Simulation summary

r²SCAN gives the LuO6TaTi(001) surface (P21/c, No. 14) a surface energy σ of 1.24 J/m^2.
r2SCAN+rVV10 predicts that the Ag2S4SiSr(100) surface (I222, No. 23) has a surface energy σ of 0.50 J/m^2.
r2SCAN+rVV10 predicts that the (10-10) surface of MgCdTe2 (P3m1) has a surface energy σ of 0.38 J/m^2.
r²SCAN predicts that the O6Sr4Zr(12-32) surface (R-3c, No. 167) has a surface energy σ of 1.02 J/m^2.
r²SCAN gives the Ca15Ge16O48Pb(110) surface (Cm, No. 8) a surface energy σ of 1.18 J/m^2.
PBEsol gives the SiZr3(121) surface (P42/n, No. 86) a surface energy σ of 2.09 J/m^2.
r²SCAN gives the half-Heusler AsLiZn(111) surface (remark: may be polar) a surface energy σ of 0.64 J/m^2.
r²SCAN gives the Ir2Ni(013) surface (Immm, No. 71) (treated as non-magnetic) a surface energy σ of 2.49 J/m^2.